According to SevenNet-l3i5 (machine-learned potential), CrCoSc2O6 [R-3] has a volume of 10.6 Å^3/atom.

According to HSE06, C24H10F24N10Co2 [P-1] (remark: doubtful: it includes the strain energy of another functional's geometry) has an E_form of -0.79 eV per atom.

According to GAM, RuNi6Pd2 [Immm] has a spin polarization P close to the Fermi level of -68.87 %.

According to r²SCAN, Cu2Pt3Mo [P4/mmm] (under biaxial strain of -1% in the (001) plane) (remark: doubtful) has a N(E) within ~0.2 eV of EF of 0.542 states/eV per atom.

According to TM, PbInSb [P6_3mc] (under biaxial strain of +1.5% in the (0001) plane) has an energy relative to the unstrained structure of 2.540 meV/atom and an average in-plane stress (tensile positive) of 0.857 GPa.

At the HSE06 level, ordered In0.2Ga0.8P0.8Sb0.2 [R3m] shows a computed minimum direct band gap of 0.624 eV.

At the HSE06 level, Pt3Nb [Pm-3m] shows a computed bandgap of 0.00 eV.

According to MS1, NiCo4Fe4Mn [P4mm] (at the lattice parameters of MnFe4Pt4Ni) has a net magnetic moment μ of 2.38 μB/atom.